At the PET-OMat-S (machine-learned potential) level, the (110) surface of ScFeIrRh (F-43m) (6.5 Å film) shows a surface energy γ of 1.60 J/m2.